Simulation summary

According to hybrid DFT (HSE06), the (100) facet of CdBe₄Te₅ [I4̄m2] (8.1 Å thick film) has a surface energy σ of 0.35 J/m^2.
According to PET-OMAD-S (machine-learned potential), the (100) facet of Ga₂PdIrLa [P4/nmm] (8.5 Å thick film) has a surface energy σ of 1.08 J/m^2.
At the DFT-PBEsol level, the (110) surface of SrCa2Al [P4/mmm] (10.7 Å film) shows a surface energy σ of 0.53 J/m^2.
According to r2SCAN+SOC, the (10-10) surface of HfTiSi [P-62m] (6.0 Å film) has a surface energy σ of 2.58 J/m^2.
According to MS-PBEl, the (010) facet of Zr₅YN₆ [C2/m] (4.9 Å thick film) (remark: doubtful: it includes the strain energy of another functional's geometry) has a surface energy σ of 2.93 J/m^2.
At the HISS level, the (001) facet of Ag₂Pd [Pnma] (18.1 Å thick film) (remark: doubtful: it includes the strain energy of another functional's geometry) shows a surface energy σ of 0.96 J/m^2.
According to r2SCAN+SOC, the (101) facet of Ti₂HfGe₂ [P4/mbm] (12.2 Å thick film) (remark: doubtful: it includes the strain energy of another functional's geometry) has a surface energy σ of 2.17 J/m^2.
At the PET-OMAD-S (machine-learned potential) level, the (001) surface of CdAs2 [P41212] (15.4 Å film) shows a surface energy σ of 0.32 J/m^2.
At the DFT-PBEsol level, the (001) facet of YP₅ [P2₁/m] (15.5 Å thick film) shows a surface energy σ of 1.49 J/m^2.
According to BEEF-vdW, the (100) facet of SnNi₂U₂ [P4/mbm] (6.7 Å thick film) (remark: doubtful: it includes the strain energy of another functional's geometry) has a surface energy σ of 1.67 J/m^2.
At the HSE12s level, the (11-20) surface of SrCa2Zn2Si2 [R-3m] (10.4 Å film) (remark: doubtful: it includes the strain energy of another functional's geometry) shows a surface energy σ of 0.93 J/m^2.
At the EAM (force field) level, the (001) facet of Al [Fm3̄m] (12.0 Å thick film) shows a surface energy σ of 0.94 J/m^2. As measured, Al (Fm-3m) has a mean surface energy of 1.08 J/m² (polycrystal).
According to DFT (r2SCAN), the (100) facet of Ga₂AuMgBa [Imm2] (4.5 Å thick film) has a surface energy σ of 0.75 J/m^2.
According to DFT-PBEsol, the (100) surface of Zr3CoSi2 [Pnma] (10.5 Å film) has a surface energy σ of 1.93 J/m^2.
At the DFT (r2SCAN) level, the (112̄0) facet of ZrYHCl [R3m] (3.5 Å thick film) (remark: doubtful: it includes the strain energy of another functional's geometry) shows a surface energy σ of 1.01 J/m^2.
According to hybrid DFT (HSE06), the (100) facet of In₄SbTe₃ [I4/mmm] (15.3 Å thick film) (remark: doubtful: it includes the strain energy of another functional's geometry) has a surface energy σ of 0.23 J/m^2.